TiHf₂S₄Se₂ (P3̄m1, #164), Se-site As (As_{Se}), 1 in 8
functional: rev-vdW-DF2
remark: doubtful
substitution energy E_sub: 1.94 eV